{"formula": "CdCa2Se3", "sg": "Immm", "xc": "r²SCAN+D3(BJ)-ATM", "volume [Å³/atom]": 26.3}